Simulation summary

r2SCAN+rVV10 gives RbNbMo2Se6 (#189) an incompressibility of 39 GPa.

HSE predicts that CsNd2CuSe4 (P2/m) has a cell volume per atom of 29.8 Å^3/atom.